Ag4TeO5 (C2/c) was studied in DFT-HSE06, where its computed band-gap energy equals 1.00 eV. Within DFT (r2SCAN), alpha-Fe2O3 (R-3c) (start: r²SCAN) is found to have a r2SCAN mean-field band gap underlying one-shot GW of 1.55 eV. Within G0W0@HSE06 with spin-orbit coupling, orthorhombic Sb2Se3 is found to have an E_inv (G0W0, negative for inverted bands) of 1.79 eV and a classification margin from one-shot GW of 1.79 eV. Within DFT-r2SCAN, Rb2NiO3 (Cmcm) is found to have an elastic shear modulus of 15 GPa and an elastic modulus (E) of 39 GPa.